DFT results

Crystal; Space group; Functional; Result
PdPtTi; Pnma; r²SCAN; "Vzz at the Pt nucleus -10.2 ×10²¹ V/m²; EFG asymmetry parameter η at the Pt site 0.89"
Al₇Au₂Zr₃; R3̄m; r²SCAN; "Vzz at the Au nucleus -9.93 ×10²¹ V/m²; EFG asymmetry parameter η at the Au site 0.00; Au quadrupolar coupling magnitude 131 MHz; highest nuclear quadrupole resonance frequency of gold 65.7 MHz"
GaMg₂Pt; P6₃/mmc; r²SCAN; "Vzz at the Pt nucleus -4.85 ×10²¹ V/m²; EFG asymmetry parameter η at the Pt site 0.00"
HfMnPt6; P4/mmm; r²SCAN; "Vzz at the Hf nucleus -2.03 ×10²¹ V/m²; Hf quadrupolar coupling magnitude 165 MHz; highest nuclear quadrupole resonance frequency of hafnium 35.4 MHz"
Ca8Au2Sn; C2/m; r²SCAN; "Vzz at the Au nucleus 7.94 ×10²¹ V/m²; EFG asymmetry parameter η at the Au site 0.58; Au quadrupolar coupling magnitude 105 MHz; highest nuclear quadrupole resonance frequency of gold 55.4 MHz"
Ge₅Ir₂La₅; C2/m; r²SCAN; "Vzz at the Ir nucleus 37.8 ×10²¹ V/m²; EFG asymmetry parameter η at the Ir site 0.27; Ir quadrupolar coupling magnitude 746 MHz; highest nuclear quadrupole resonance frequency of iridium 378 MHz"
LaRh2IrB; P4/mmm; r²SCAN; "Vzz at the Ir nucleus -24.0 ×10²¹ V/m²; EFG asymmetry parameter η at the Ir site 0.00; Ir quadrupolar coupling magnitude 473 MHz; highest nuclear quadrupole resonance frequency of iridium 236 MHz"
Al₂IrSc; Cmcm; r²SCAN; "Vzz at the Ir nucleus -7.75 ×10²¹ V/m²; EFG asymmetry parameter η at the Ir site 0.03"